First-principles data

SiH2CH3 adsorbed on Co/Si-terminated CoSi(100) precovered with 3.2 Me-amd per nm², 1.56 nm² cell, Me-amd: N,N'-dimethylacetamidinate
functional: rev-vdW-DF2
remark: the layer has a lower arrangement that the search missed
minimum bond length from adsorbed-species silicon to surface cobalt: 2.32 Å
carbon–hydrogen bond length in the adsorbate: 1.10 Å
carbon–silicon bond length in the adsorbate: 1.95 Å
length of the longest Si-H bond within the adsorbed species: 1.53 Å

adsorbed SiClI on Co/Si-terminated CoSi2(110)
functional: rev-vdW-DF2
minimum bond length from adsorbed-species silicon to surface cobalt: 2.19 Å
shortest Si_ads–Si_surf distance: 2.41 Å
minimum bond length from adsorbed-species iodine to surface cobalt: 2.67 Å
chlorine–silicon bond length in the adsorbate: 2.07 Å
silicon–iodine bond length in the adsorbate: 2.66 Å